Calculated properties

We ran r2SCAN on $\mathrm{Br_{i}}$ diffusion in ruthenium metal (P6$_{3}$/mmc) (highest TS for 2D diffusion in the (001) plane, Br coordination: 7 Ru) and found that its closest Br-Ru contact is 2.14 Å, its distance between the Br atom and the closest Ru site of the perfect lattice is 1.52 Å and its Br hop length is 1.46 Å.